Calculated properties

formula, system, theory, remark, result
amorphous SiO2 with 4.1 F atoms/nm², "C atom (bonded to 2 N, and to Si of the surface) of intact adsorbed 1,3-dimethylimidazol-2-ylidene, surface coverage 0.69 nm⁻²", HSE06 ΔSCF on r2SCAN+rVV10 geometries, "its lab check passed, but had no case like this; one small patch, and a learned potential made the glass; the surface is metastable, as it has a lower form", "core-level C 1s binding energy (from the vacuum level of the adsorbate-free surface, calibrated to one measured line) 292.45 eV"
reaction Al(N(CH3)2)2* → Al(N(CH3)2)* + N(CH3)2* on Al-terminated D023-ZrAl3(110), -, RPBE//rev-vdW-DF2, this method puts whole depositions too far uphill, reaction energy (each species adsorbed separately) 0.03 eV